Computed values

At the r2SCAN+rVV10 level, Au(111) under 1.5% of biaxial tension shows a d-band centre of top-layer Au with respect to E_F of -3.66 eV.